First-principles data

La3Ag2Al4 (space group C2/m, monoclinic)
functional: SevenNet-l3i5 (machine-learned potential)
bulk modulus: 52 GPa

Ga3B2P3Sb2 (space group R3m, rhombohedral)
functional: MACE-MPA-0 (machine-learned potential)
bulk modulus: 78 GPa